DFT results

Rb₂CdGeTe₄ in I-42m, tetragonal by r2SCAN+rVV10 => density 5.17 g/cm³, energy above competing phases -28 meV/atom, cohesive energy 2.87 eV/atom
magnesium cadmium selenide Mg₃CdSe₄ in P-43m, cubic by r²SCAN => density 3.87 g/cm³, energy above competing phases 5 meV/atom, cohesive energy 3.33 eV/atom
hafnium copper silicide Hf₂CuSi₄ in Cmcm, orthorhombic by r²SCAN => density 8.15 g/cm³, energy above competing phases 3 meV/atom, cohesive energy 5.56 eV/atom, states at Fermi level 0.25 per eV per atom
zincblende BeSe in F-43m, cubic by r²SCAN => density 4.23 g/cm³, energy above competing phases -939 meV/atom, cohesive energy 4.11 eV/atom; vs observed: density = 4.315 g/cm³ (sphalerite), cohesive energy = 725 kJ/mol (heats of formation)
AlSiCN in Pmc2₁, orthorhombic by r²SCAN => density 3.24 g/cm³, energy above competing phases 122 meV/atom, cohesive energy 6.01 eV/atom
manganese palladium indium antimonide Mn₂Pd₄InSb in R-3m, rhombohedral by r²SCAN => density 9.78 g/cm³, energy above competing phases 22 meV/atom, cohesive energy 3.99 eV/atom, states at Fermi level 0.37 per eV per atom
LiNbO3-type MgTiO3 in R3c by r²SCAN => density 3.92 g/cm³, energy above competing phases 21 meV/atom, cohesive energy 6.20 eV/atom; vs observed: MgTiO3 (R-3): density = 4 g/cm³
HfTeS in P3m1, trigonal by DFT-LDA => density 7.70 g/cm³, energy above competing phases 26 meV/atom, states at Fermi level 0.29 per eV per atom
B2 GdAl by r²SCAN => density 6.37 g/cm³, energy above competing phases 71 meV/atom, cohesive energy 4.21 eV/atom, states at Fermi level 0.20 per eV per atom; vs observed: density = 5.937 g/cm³ (cubic, X-ray density)
intermetallic Zr₃Al in P6₃/mmc, hexagonal by r²SCAN => density 5.92 g/cm³, energy above competing phases 9 meV/atom, cohesive energy 5.47 eV/atom, states at Fermi level 0.60 per eV per atom; vs observed: Zr3Al (Pm-3m): density = 5.971 g/cm³ (X-ray density)
barium silicide BaSi in Cmcm, orthorhombic by r2SCAN+rVV10 => density 4.42 g/cm³, energy above competing phases -27 meV/atom, cohesive energy 4.08 eV/atom, states at Fermi level 0.25 per eV per atom; vs observed: density = 4.433 g/cm³ (X-ray)
Th7Rh3 in P63mc by r²SCAN => density 11.76 g/cm³, energy above competing phases -1 meV/atom, cohesive energy 6.40 eV/atom, states at Fermi level 1.04 per eV per atom; vs observed: density = 11.71 g/cm³ (D10_2, X-ray diffraction)
Ca3Hg in Pnma by r²SCAN => density 3.79 g/cm³, energy above competing phases -11 meV/atom, cohesive energy 2.03 eV/atom, states at Fermi level 0.48 per eV per atom
NaNb₂O₄(AsO₄) in P2₁/c, monoclinic by r²SCAN => density 4.38 g/cm³, energy above competing phases -10 meV/atom, cohesive energy 5.69 eV/atom
barium niobium oxide BaNb₄O₁₀ in P1, triclinic by r²SCAN => density 5.47 g/cm³, energy above competing phases 73 meV/atom, cohesive energy 6.64 eV/atom
Ag₂MgGeO₄ in Pc, monoclinic, NM calculation by r²SCAN => density 5.67 g/cm³, cohesive energy 4.32 eV/atom